[r2SCAN] Ca2TiPt3Si4 [P-4m2], neutral Si vacancy defect (Vac(Si)) (site 2 of 3), cell size N_atoms = 40: average outward relaxation of the first-neighbor shell around the defect = 0.061 Å, largest displacement magnitude among host-lattice atoms = 0.080 Å